(010) monoclinic ordered In0.25Ga0.25Al0.5P surface (Cm, monoclinic), 9.8 Å film
functional: LAK
ionization potential (IP): 5.90 eV